Simulation summary

We ran transition-state theory with Eckart tunneling on ωB97M-V//ωB97X-D3(BJ) on the gas-phase protolysis Ir(MeCp)(chd) + N2H4 → Ir(NH2NH)(chd) + MeCpH (MeCpH: 1-methylcyclopentadiene, chd: 1,3-cyclohexadiene) (remark: this method missed its lab check on rates) and found that its log10(k∞/k_coll) at 100 °C is -28.1, its log10(k∞/k_coll) at 200 °C is -23.5, its log10(k∞/k_coll) at 300 °C is -20.4 and its log10(k∞/k_coll) at 400 °C is -18.2. When the reaction O-H* + HfCp(NMe2)3 → O-Hf(C5H5)(NMe2)2* + HNMe2 (HfCp(NMe2)3 = (cyclopentadienyl)tris(dimethylamido)hafnium) on β-Si3N4(0001) with 6.0 OH/nm² and 6.0 NH/nm² (cell footprint 1.50 nm², gas pressure set to 10 Pa) is calculated with transition-state theory on ωB97M-V//r²SCAN+rVV10 (remark: r2SCAN+rVV10 missed its lab check on sticking probabilities; an upper limit; no saddle was found; the slab has a lower form), the lg of the reactive collision probability at the surface at 250 °C is 0.0. When the gas-phase ligand exchange SiCl4 + SiH2Cl2 → SiHCl3 + SiHCl3 is calculated with transition-state theory with Eckart tunneling on ωB97M-V//ωB97X-D3(BJ) (remark: not checked against measurements), the log10(k∞/k_coll) at 100 °C is -31.3, the log10(k∞/k_coll) at 200 °C is -25.8, the log10(k∞/k_coll) at 300 °C is -22.3 and the log10(k∞/k_coll) at 400 °C is -19.8. We ran transition-state theory on optB88-vdW//r²SCAN+rVV10 on the reaction Ru(EtCp)2 → C14H17Ru* + H* (by C-H scission, on the surface's metal atoms; Ru(EtCp)2 = bis(ethylcyclopentadienyl)ruthenium) at a full inhibitor layer of acetic acid (bound by AcOH → C2H3O2* + ½ H2; 5.6 per nm²), less one molecule per cell, on bare TiN(100) surface (cell footprint 1.78 nm², gas pressure set to 10 Pa) (remark: not checked against measurements; its electronic state is in doubt; no saddle was found; the products lie above the transition state; with estimated vibrations) and found that its lg of the reactive collision probability at the surface at 250 °C is -7.3.